Crystal  Case  Method  Remark  ν̃_harm [1/cm]  Vibrational wavenumber in the harmonic approximation with hydrogen exchanged for deuterium [1/cm]
α-quartz SiO2(10-10) with a vicinal silanol density of 7.6 nm⁻²  band of the bend of OH bonded to Si (mixed with the Si-O stretch of OH bonded to Si; the higher in wavenumber of 2 such; one mode per cell) at the reacting site after the step O-H* + HfCl4 → O-HfCl3* + HCl, in-plane cell area of 1.3 nm²  r2SCAN+rVV10  such values missed their lab check in r2SCAN+rVV10; the product may have lower forms  1072  793